Computed values

Within DFT-r2SCAN, an O atom (bonded to 3 Zn; to 4 Zn without the defect; 2.85 Å from the defect) at interstitial H (charge +1; as a hydroxyl; nearest metals Zn at 2.4 Å, Zn at 2.5 Å, Zn at 2.6 Å, Ga at 2.6 Å and In at 2.6 Å) in amorphous InGaZnO4 (cooled at 270 K/ps) (remark: not checked against measurements; a learned potential made the glass; without the cell's charged background, about 0.2 eV higher per unit of positive charge; with the core hole its sign may differ) is found to have a ΔEB(O 1s, initial state) with respect to the pristine-film O average of -0.33 eV and an initial-state chemical shift of the O 1s XPS binding energy from the same atom's defect-free value of -0.78 eV. An O atom (bonded to 3 Ga; 2.58 Å from the defect) at an O vacancy (charge 0; the missing O was bonded to 2 Ga and 1 Zn; nearest metals Ga at 1.6 Å, Ga at 1.8 Å, Zn at 2.5 Å, Ga at 3.0 Å and Ga at 3.3 Å) in amorphous oxide of Ga and Zn in the atomic ratio 5:1 was studied in DFT-r2SCAN (remark: not checked against measurements; a learned potential made the glass; with the core hole its sign may differ), where its ΔEB(O 1s, initial state) with respect to the pristine-film O average equals 0.12 eV and its initial-state chemical shift of the O 1s XPS binding energy from the same atom's defect-free value equals 0.02 eV. An O atom (bonded to 2 Ga and 1 Zn; 2.66 Å from the defect) at interstitial H (charge +1; as a hydroxyl; nearest metals Ga at 2.3 Å, Zn at 2.3 Å, Ga at 2.4 Å, Ga at 2.6 Å and Zn at 2.8 Å) in amorphous oxide of Ga and Zn in the atomic ratio 1:1 was studied in DFT-r2SCAN (remark: not checked against measurements; a learned potential made the glass; without the cell's charged background, about 0.2 eV higher per unit of positive charge; with the core hole its sign may differ), where its ΔEB(O 1s, initial state) with respect to the pristine-film O average equals -0.26 eV and its initial-state chemical shift of the O 1s XPS binding energy from the same atom's defect-free value equals 0.13 eV. Within DFT-r2SCAN, an O atom (bonded to 1 In and 3 Zn; 2.96 Å from the defect) at interstitial H (charge -1; as H on metal; nearest metals Zn at 1.7 Å, Zn at 1.8 Å, Ga at 2.2 Å, Zn at 2.9 Å and Zn at 3.1 Å) in amorphous In-Ga-Zn oxide (In:Ga:Zn = 1:1:2) (remark: not checked against measurements; a learned potential made the glass; usually not the lowest form at this charge; includes a lasting rearrangement of the glass; without the cell's charged background, about 0.2 eV higher per unit of positive charge; with the core hole its sign may differ) is found to have a ΔEB(O 1s, initial state) with respect to the pristine-film O average of -0.01 eV and an initial-state chemical shift of the O 1s XPS binding energy from the same atom's defect-free value of -0.13 eV. Within DFT-r2SCAN, an O atom (bonded to 3 In and 1 Ga; 2.59 Å from the defect) at interstitial H (charge -1; as H on metal; nearest metals In at 1.9 Å, Ga at 2.4 Å, In at 2.6 Å, Ga at 2.9 Å and In at 3.0 Å) in amorphous oxide of In and Ga in the atomic ratio 2:1 (remark: not checked against measurements; a learned potential made the glass; usually not the lowest form at this charge; without the cell's charged background, about 0.2 eV higher per unit of positive charge; with the core hole its sign may differ) is found to have a ΔEB(O 1s, initial state) with respect to the pristine-film O average of 0.10 eV and an initial-state chemical shift of the O 1s XPS binding energy from the same atom's defect-free value of 0.04 eV. Within DFT-r2SCAN, an O atom (bonded to 3 In and 1 Zn; 2.43 Å from the defect) at an O vacancy holding two H (charge +2; as one H on metal and a hydroxyl; the missing O was bonded to 2 In and 2 Zn; nearest metals Zn at 2.0 Å, In at 2.1 Å, In at 2.6 Å, Zn at 3.0 Å and Zn at 3.0 Å) in amorphous oxide of In and Zn in the atomic ratio 1:2 (remark: not checked against measurements; a learned potential made the glass; without the cell's charged background, about 0.2 eV higher per unit of positive charge; with the core hole its sign may differ) is found to have a ΔEB(O 1s, initial state) with respect to the pristine-film O average of 0.44 eV and an initial-state chemical shift of the O 1s XPS binding energy from the same atom's defect-free value of 0.45 eV. An O atom (bonded to 3 In and 1 Zn; 3.36 Å from the defect) at interstitial H (charge -1; as a hydroxyl; nearest metals In at 2.6 Å, Ga at 2.7 Å, In at 2.7 Å, In at 3.1 Å and Zn at 3.2 Å) in a-InGaZnO (In:Ga:Zn = 10:1:1) was studied in DFT-r2SCAN (remark: not checked against measurements; a learned potential made the glass; metals trap two of the electrons, and in HSE06 such forms are almost never as stable as charge +1; includes a lasting rearrangement of the glass; without the cell's charged background, about 0.2 eV higher per unit of positive charge; with the core hole its sign may differ), where its ΔEB(O 1s, initial state) with respect to the pristine-film O average equals -0.23 eV and its initial-state chemical shift of the O 1s XPS binding energy from the same atom's defect-free value equals -0.37 eV. An O atom (bonded to 3 In; 2.88 Å from the defect) at an O vacancy (charge 0; the missing O was bonded to 4 In; nearest metals In at 1.7 Å, In at 2.1 Å, In at 2.5 Å, In at 2.6 Å and Ga at 3.8 Å) in amorphous oxide of In and Ga in the atomic ratio 1:1 was studied in DFT-r2SCAN (remark: not checked against measurements; a learned potential made the glass; includes a lasting rearrangement of the glass; with the core hole its sign may differ), where its ΔEB(O 1s, initial state) with respect to the pristine-film O average equals -0.27 eV and its initial-state chemical shift of the O 1s XPS binding energy from the same atom's defect-free value equals 0.10 eV. Within DFT-r2SCAN, an O atom (bonded to 1 In and 2 Ga; 2.73 Å from the defect) at an O vacancy holding one H (charge -1; as H on metal; the missing O was bonded to 2 In and 2 Ga; nearest metals Ga at 2.0 Å, In at 2.2 Å, In at 2.4 Å, Ga at 2.5 Å and Ga at 3.3 Å) in amorphous In-Ga oxide (In:Ga = 3:1) (remark: not checked against measurements; a learned potential made the glass; it may ionize in a larger cell; metals trap two of the electrons, and in HSE06 such forms are almost never as stable as charge +1; includes a lasting rearrangement of the glass; without the cell's charged background, about 0.2 eV higher per unit of positive charge; with the core hole its sign may differ) is found to have a ΔEB(O 1s, initial state) with respect to the pristine-film O average of 0.33 eV and an initial-state chemical shift of the O 1s XPS binding energy from the same atom's defect-free value of 0.15 eV. An O atom (bonded to 1 In, 1 Ga and 2 Zn; 2.41 Å from the defect) at interstitial H (charge -1; as H on metal; nearest metals Ga at 1.7 Å, In at 1.9 Å, Zn at 2.2 Å, Ga at 3.0 Å and In at 3.4 Å) in a-InGaZnO (In:Ga:Zn = 3:1:2) was studied in DFT-r2SCAN (remark: not checked against measurements; a learned potential made the glass; the structure isn't a minimum in HSE06; usually not the lowest form at this charge; without the cell's charged background, about 0.2 eV higher per unit of positive charge; with the core hole its sign may differ), where its ΔEB(O 1s, initial state) with respect to the pristine-film O average equals 0.39 eV and its initial-state chemical shift of the O 1s XPS binding energy from the same atom's defect-free value equals -0.12 eV. Within DFT-r2SCAN, an O atom (bonded to 3 Ga; 3.14 Å from the defect) at an O vacancy (charge +2; the missing O was bonded to 1 In and 3 Ga; nearest metals In at 2.0 Å, Ga at 2.2 Å, Ga at 2.4 Å, Ga at 2.8 Å and Ga at 3.3 Å) in amorphous oxide of In and Ga in the atomic ratio 1:5 (remark: not checked against measurements; a learned potential made the glass; includes a lasting rearrangement of the glass; without the cell's charged background, about 0.2 eV higher per unit of positive charge; with the core hole its sign may differ) is found to have a ΔEB(O 1s, initial state) with respect to the pristine-film O average of 0.30 eV and an initial-state chemical shift of the O 1s XPS binding energy from the same atom's defect-free value of -0.04 eV. Within DFT-r2SCAN, an O atom (bonded to 3 In and 1 Ga; to 2 In and 1 Ga without the defect; 3.02 Å from the defect) at interstitial H (charge -1; as a hydroxyl; nearest metals In at 2.8 Å, In at 2.8 Å, In at 2.9 Å, In at 3.0 Å and In at 3.1 Å) in amorphous In-Ga-Zn oxide (In:Ga:Zn = 2:1:1) (remark: not checked against measurements; a learned potential made the glass; it may ionize in a larger cell; metals trap two of the electrons, and in HSE06 such forms are almost never as stable as charge +1; includes a lasting rearrangement of the glass; without the cell's charged background, about 0.2 eV higher per unit of positive charge; with the core hole its sign may differ) is found to have a ΔEB(O 1s, initial state) with respect to the pristine-film O average of 0.28 eV and an initial-state chemical shift of the O 1s XPS binding energy from the same atom's defect-free value of 0.27 eV. Within DFT-r2SCAN, an O atom (bonded to 1 In, 2 Ga and 1 Zn; 3.23 Å from the defect) at interstitial H (charge +1; as a hydroxyl; nearest metals Ga at 2.6 Å, In at 2.6 Å, Ga at 2.7 Å, In at 2.8 Å and In at 3.0 Å) in a-InGaZnO (In:Ga:Zn = 2:3:1) (remark: not checked against measurements; a learned potential made the glass; without the cell's charged background, about 0.2 eV higher per unit of positive charge; with the core hole its sign may differ) is found to have a ΔEB(O 1s, initial state) with respect to the pristine-film O average of 0.22 eV and an initial-state chemical shift of the O 1s XPS binding energy from the same atom's defect-free value of 0.16 eV. An O atom (bonded to 1 Ga and 2 Zn; 3.84 Å from the defect) at interstitial H (charge -1; as a hydroxyl; nearest metals Zn at 2.5 Å, Zn at 2.5 Å, Zn at 2.6 Å, Zn at 2.6 Å and Zn at 3.1 Å) in amorphous oxide of Ga and Zn in the atomic ratio 1:5 was studied in DFT-r2SCAN (remark: not checked against measurements; a learned potential made the glass; metals trap two of the electrons, and in HSE06 such forms are almost never as stable as charge +1; includes a lasting rearrangement of the glass; without the cell's charged background, about 0.2 eV higher per unit of positive charge; with the core hole its sign may differ), where its ΔEB(O 1s, initial state) with respect to the pristine-film O average equals 0.10 eV and its initial-state chemical shift of the O 1s XPS binding energy from the same atom's defect-free value equals 0.10 eV. An O atom (bonded to 2 In and 2 Zn; 2.95 Å from the defect) at an O vacancy (charge 0; the missing O was bonded to 2 Ga and 1 Zn; nearest metals Ga at 1.4 Å, Ga at 1.7 Å, Zn at 2.0 Å, Zn at 3.0 Å and In at 3.2 Å) in a-InGaZnO (In:Ga:Zn = 2:1:2) was studied in DFT-r2SCAN (remark: not checked against measurements; a learned potential made the glass; with the core hole its sign may differ), where its ΔEB(O 1s, initial state) with respect to the pristine-film O average equals 0.46 eV and its initial-state chemical shift of the O 1s XPS binding energy from the same atom's defect-free value equals 0.11 eV. An O atom (bonded to 2 Ga and 1 Zn; 2.77 Å from the defect) at an O vacancy holding two H (charge +2; as one H on metal and a hydroxyl; the missing O was bonded to 1 Ga and 2 Zn; nearest metals Ga at 1.8 Å, Zn at 1.9 Å, Zn at 2.9 Å, Ga at 3.3 Å and Zn at 3.4 Å) in amorphous In-Ga-Zn oxide (In:Ga:Zn = 1:1:4) was studied in DFT-r2SCAN (remark: not checked against measurements; a learned potential made the glass; without the cell's charged background, about 0.2 eV higher per unit of positive charge; with the core hole its sign may differ), where its ΔEB(O 1s, initial state) with respect to the pristine-film O average equals 0.21 eV and its initial-state chemical shift of the O 1s XPS binding energy from the same atom's defect-free value equals 0.07 eV. An O atom (bonded to 1 In, 1 Ga and 2 Zn; 2.46 Å from the defect) at interstitial H (charge -1; as H on metal; nearest metals Ga at 1.6 Å, Zn at 2.0 Å, In at 2.7 Å, Zn at 3.0 Å and Zn at 3.3 Å) in amorphous In-Ga-Zn oxide (In:Ga:Zn = 4:2:3) was studied in DFT-r2SCAN (remark: not checked against measurements; a learned potential made the glass; usually not the lowest form at this charge; without the cell's charged background, about 0.2 eV higher per unit of positive charge; with the core hole its sign may differ), where its ΔEB(O 1s, initial state) with respect to the pristine-film O average equals -0.29 eV and its initial-state chemical shift of the O 1s XPS binding energy from the same atom's defect-free value equals -0.52 eV. Within DFT-r2SCAN, an O atom (bonded to 3 In; 1.53 Å from the defect) at interstitial H (charge -1; as a hydroxyl; nearest metals In at 2.5 Å, In at 2.6 Å, In at 2.6 Å, In at 2.7 Å and In at 3.0 Å) in amorphous oxide of In and Zn in the atomic ratio 5:1 (remark: not checked against measurements; a learned potential made the glass; it may ionize in a larger cell; metals trap two of the electrons, and in HSE06 such forms are almost never as stable as charge +1; includes a lasting rearrangement of the glass; without the cell's charged background, about 0.2 eV higher per unit of positive charge; with the core hole its sign may differ) is found to have a ΔEB(O 1s, initial state) with respect to the pristine-film O average of -0.50 eV and an initial-state chemical shift of the O 1s XPS binding energy from the same atom's defect-free value of 0.15 eV. Within DFT-r2SCAN, an O atom (bonded to 3 Zn; 3.74 Å from the defect) at an O vacancy (charge +2; the missing O was bonded to 1 In and 3 Zn; nearest metals Zn at 1.9 Å, In at 2.6 Å, Zn at 2.7 Å, Zn at 2.7 Å and Zn at 3.1 Å) in amorphous In-Zn oxide (In:Zn = 1:3) (remark: not checked against measurements; a learned potential made the glass; without the cell's charged background, about 0.2 eV higher per unit of positive charge; with the core hole its sign may differ) is found to have a ΔEB(O 1s, initial state) with respect to the pristine-film O average of -0.16 eV and an initial-state chemical shift of the O 1s XPS binding energy from the same atom's defect-free value of 0.26 eV. Within DFT-r2SCAN, an O atom (bonded to 4 In; 3.68 Å from the defect) at an O vacancy (charge +2; the missing O was bonded to 2 In and 2 Zn; nearest metals Zn at 2.2 Å, In at 2.4 Å, In at 2.5 Å, Zn at 2.7 Å and Ga at 3.4 Å) in a-InGaZnO (In:Ga:Zn = 3:1:1) (remark: not checked against measurements; a learned potential made the glass; without the cell's charged background, about 0.2 eV higher per unit of positive charge; with the core hole its sign may differ) is found to have a ΔEB(O 1s, initial state) with respect to the pristine-film O average of -0.17 eV and an initial-state chemical shift of the O 1s XPS binding energy from the same atom's defect-free value of -0.08 eV. An O atom (of a hydroxyl; neighbours Ga at 1.91 Å (which has 4 O), Ga at 1.95 Å (4 O); H at 0.993 Å; 0.99 Å from the defect) at interstitial H (charge +1; as a hydroxyl; nearest metals Ga at 2.4 Å, Ga at 2.5 Å, Ga at 2.5 Å, Ga at 2.7 Å and In at 3.2 Å) in a-InGaZnO (In:Ga:Zn = 1:3:2) was studied in DFT-r2SCAN (remark: not checked against measurements; a learned potential made the glass; without the cell's charged background, about 0.2 eV higher per unit of positive charge; with the core hole its sign may differ), where its ΔEB(O 1s, initial state) with respect to the pristine-film O average equals 0.86 eV and its initial-state chemical shift of the O 1s XPS binding energy from the same atom's defect-free value equals 1.42 eV. An O atom (bonded to 2 Ga and 1 Zn; 2.96 Å from the defect) at an O vacancy holding two H (charge +2; as one H on metal and a hydroxyl; the missing O was bonded to 1 In and 2 Ga; nearest metals Ga at 1.6 Å, Ga at 2.0 Å, In at 2.6 Å, Ga at 3.2 Å and Ga at 3.3 Å) in a-InGaZnO (In:Ga:Zn = 1:4:1) was studied in DFT-r2SCAN (remark: not checked against measurements; a learned potential made the glass; without the cell's charged background, about 0.2 eV higher per unit of positive charge; with the core hole its sign may differ), where its ΔEB(O 1s, initial state) with respect to the pristine-film O average equals 0.10 eV and its initial-state chemical shift of the O 1s XPS binding energy from the same atom's defect-free value equals -0.14 eV. Within DFT-r2SCAN, an O atom (bonded to 2 In and 2 Ga; to 2 In and 1 Ga without the defect; 3.14 Å from the defect) at an O vacancy holding one H (charge -1; as H on metal; the missing O was bonded to 2 In, 1 Ga and 1 Zn; nearest metals Ga at 2.1 Å, In at 2.1 Å, Zn at 2.4 Å, In at 2.5 Å and In at 3.6 Å) in a-InGaZnO (In:Ga:Zn = 3:2:1) (remark: not checked against measurements; a learned potential made the glass; metals trap two of the electrons, and in HSE06 such forms are almost never as stable as charge +1; includes a lasting rearrangement of the glass; without the cell's charged background, about 0.2 eV higher per unit of positive charge; with the core hole its sign may differ) is found to have a ΔEB(O 1s, initial state) with respect to the pristine-film O average of -0.14 eV and an initial-state chemical shift of the O 1s XPS binding energy from the same atom's defect-free value of 0.20 eV. Within DFT-r2SCAN, an O atom (bonded to 4 In; to 3 In without the defect; 3.46 Å from the defect) at an O vacancy (charge +2; the missing O was bonded to 4 In; nearest metals In at 2.1 Å, In at 2.2 Å, In at 2.3 Å, In at 2.7 Å and In at 3.5 Å) in am-In2O3 (remark: not checked against measurements; a learned potential made the glass; the structure isn't a minimum in HSE06; includes a lasting rearrangement of the glass; without the cell's charged background, about 0.2 eV higher per unit of positive charge; with the core hole its sign may differ) is found to have a ΔEB(O 1s, initial state) with respect to the pristine-film O average of -0.05 eV and an initial-state chemical shift of the O 1s XPS binding energy from the same atom's defect-free value of 0.48 eV. Within DFT-r2SCAN, an O atom (bonded to 1 In and 2 Ga; 3.84 Å from the defect) at interstitial H (charge -1; as H on metal; nearest metals In at 1.7 Å, Ga at 2.5 Å, Ga at 2.6 Å, Zn at 3.2 Å and Ga at 3.3 Å) in a-InGaZnO (In:Ga:Zn = 2:2:1) (remark: not checked against measurements; a learned potential made the glass; usually not the lowest form at this charge; includes a lasting rearrangement of the glass; without the cell's charged background, about 0.2 eV higher per unit of positive charge; with the core hole its sign may differ) is found to have a ΔEB(O 1s, initial state) with respect to the pristine-film O average of 0.18 eV and an initial-state chemical shift of the O 1s XPS binding energy from the same atom's defect-free value of -0.12 eV. Within DFT-r2SCAN, an O atom (bonded to 4 Zn; 3.73 Å from the defect) at interstitial H (charge +1; as a hydroxyl; nearest metals Zn at 2.4 Å, Zn at 2.5 Å, Zn at 2.5 Å, Zn at 2.6 Å and Zn at 2.7 Å) in amorphous oxide of In and Zn in the atomic ratio 1:5 (remark: not checked against measurements; a learned potential made the glass; includes a lasting rearrangement of the glass; without the cell's charged background, about 0.2 eV higher per unit of positive charge; with the core hole its sign may differ) is found to have a ΔEB(O 1s, initial state) with respect to the pristine-film O average of -0.08 eV and an initial-state chemical shift of the O 1s XPS binding energy from the same atom's defect-free value of 0.03 eV. An O atom (bonded to 1 In, 1 Ga and 1 Zn; 2.62 Å from the defect) at an O vacancy holding one H (charge -1; as H on metal; the missing O was bonded to 2 In, 1 Ga and 1 Zn; nearest metals Ga at 2.0 Å, In at 2.2 Å, In at 2.2 Å, Zn at 2.3 Å and In at 3.4 Å) in a-InGaZnO (In:Ga:Zn = 5:1:3) was studied in DFT-r2SCAN (remark: not checked against measurements; a learned potential made the glass; it may ionize in a larger cell; metals trap two of the electrons, and in HSE06 such forms are almost never as stable as charge +1; without the cell's charged background, about 0.2 eV higher per unit of positive charge; with the core hole its sign may differ), where its ΔEB(O 1s, initial state) with respect to the pristine-film O average equals -0.20 eV and its initial-state chemical shift of the O 1s XPS binding energy from the same atom's defect-free value equals -0.21 eV. An O atom (bonded to 2 In and 2 Zn; 3.31 Å from the defect) at an O vacancy holding one H (charge +1; as H on metal; the missing O was bonded to 2 In and 1 Zn; nearest metals Zn at 1.9 Å, In at 1.9 Å, In at 2.1 Å, Zn at 3.4 Å and Zn at 3.5 Å) in amorphous In-Zn oxide (In:Zn = 1:1) was studied in DFT-r2SCAN (remark: not checked against measurements; a learned potential made the glass; without the cell's charged background, about 0.2 eV higher per unit of positive charge; with the core hole its sign may differ), where its ΔEB(O 1s, initial state) with respect to the pristine-film O average equals -0.08 eV and its initial-state chemical shift of the O 1s XPS binding energy from the same atom's defect-free value equals 0.07 eV.